Relaxed structures from a DFT study of a free-standing (001) film of 7 cation layers cut from α-PbO2-type (Pbcn) SnO2; indexed on a 4.7 × 5.7 × 5.2 Å cell, bare

They can include metastable forms, forms that only their symmetry keeps from distorting, and reference structures, such as a clean host or a free molecule. Many lattices were held, and may come from another functional. Learned potentials proposed many of the starting structures, and made any amorphous part.

A film (28 O and 14 Sn atoms), relaxed in r2SCAN+rVV10:
42
Lattice="4.7244 0 0 0 5.7302 0 0 0 31.6" pbc="T T F"
O 3.83 0.694 7.013
O 3.254 3.559 7.014
Sn 4.538 2.304 7.905
Sn 2.546 5.169 7.905
O 1.433 1.126 8.632
O 0.927 3.991 8.632
O 3.753 2.528 9.758
O 3.332 5.393 9.758
Sn 2.334 1.281 10.532
Sn 0.026 4.146 10.532
O 0.996 0.008 11.398
O 1.364 2.873 11.398
O 3.396 1.502 12.31
O 3.688 4.367 12.31
Sn 4.706 0.236 13.19
Sn 2.379 3.101 13.19
O 1.256 1.551 14.078
O 1.104 4.416 14.078
O 3.453 2.757 14.912
O 3.631 5.622 14.912
Sn 2.361 1.199 15.8
Sn 4.724 4.064 15.8
O 1.269 2.756 16.688
O 1.091 5.622 16.688
O 3.467 1.551 17.522
O 3.619 4.416 17.522
Sn 0.017 0.235 18.41
Sn 2.344 3.1 18.411
O 1.326 1.501 19.29
O 1.035 4.367 19.29
O 3.727 0.006 20.202
O 3.359 2.871 20.202
Sn 2.389 1.28 21.068
Sn 4.697 4.145 21.068
O 0.97 2.526 21.842
O 1.391 5.392 21.843
O 3.29 1.124 22.968
O 3.796 3.989 22.968
Sn 0.185 2.301 23.695
Sn 2.177 5.167 23.695
O 0.894 0.693 24.587
O 1.468 3.558 24.587

A film (28 O and 14 Sn atoms), relaxed in r2SCAN+rVV10:
42
Lattice="4.7244 0 0 0 5.7302 0 0 0 31.6" pbc="T T F"
O 3.831 1.042 7.014
O 3.256 3.907 7.014
Sn 4.539 2.651 7.905
Sn 2.548 5.516 7.906
O 1.435 1.475 8.632
O 0.928 4.34 8.631
O 3.332 0.011 9.758
O 3.755 2.876 9.758
Sn 2.335 1.63 10.533
Sn 0.028 4.495 10.533
O 0.995 0.358 11.4
O 1.367 3.223 11.4
O 3.396 1.85 12.312
O 3.691 4.715 12.312
Sn 4.706 0.585 13.193
Sn 2.381 3.45 13.193
O 1.255 1.903 14.082
O 1.107 4.768 14.082
O 3.632 0.243 14.917
O 3.454 3.108 14.917
Sn 2.358 1.552 15.806
Sn 0.003 4.417 15.806
O 1.089 0.247 16.701
O 1.272 3.112 16.701
O 3.452 1.889 17.531
O 3.634 4.754 17.53
Sn 0.008 0.587 18.425
Sn 2.352 3.452 18.425
O 1.289 1.883 19.32
O 1.071 4.748 19.32
O 3.622 0.252 20.152
O 3.463 3.117 20.152
Sn 2.393 1.579 21.054
Sn 4.691 4.444 21.054
O 1.083 0.278 21.862
O 1.277 3.143 21.862
O 3.333 1.823 22.918
O 3.751 4.688 22.918
Sn 0.201 0.61 23.661
Sn 2.158 3.475 23.661
O 0.941 2.182 24.586
O 1.419 5.047 24.586
